Computed values

1. Cd<sub>3</sub>PbSe<sub>2</sub>S<sub>2</sub> (C2): B3LYP computed band gap E<sub>g</sub> 2.61 eV